When thermal ALD of Mo on Mo(110) from MoF5, then CH3OH (doses: 10 Pa for 2 s then 100 Pa for 10 s, with 5 s purges) is calculated with a mean-field microkinetic model on rev-vdW-DF2 (worse than guessing on published processes) (remark: this model missed its lab check; saturation is unsure, as dense layers rebuild the surface; no growth of Mo, with solid C favoured; that may be false, as this functional puts deposition too far uphill; not yet steady), the net Mo growth per cycle (400 °C) is 0.032 atoms/nm².
When thermal ALD of MoSi2 on Mo/Si-terminated tetragonal MoSi2(110) from MoBr4, then SiH3CH3 (doses: 10 Pa for 2 s then 100 Pa for 10 s, with 5 s purges) is calculated with a mean-field microkinetic model on rev-vdW-DF2 (worse than guessing on published processes) (remark: this model missed its lab check; growth from the precursor alone may be false; saturation is unsure, as dense layers rebuild the surface; no growth of MoSi2, with solid C favoured; that may be false, as this functional puts deposition too far uphill), the net Mo growth per cycle (100 °C) is 0.00 atoms/nm², the net Si growth per cycle (100 °C) is 0.00 atoms/nm², the net Mo growth per cycle (200 °C) is 0.00 atoms/nm², the net Si growth per cycle (200 °C) is 0.00 atoms/nm², the net Mo growth per cycle (300 °C) is 0.00 atoms/nm² and the net Si growth per cycle (300 °C) is 0.00 atoms/nm².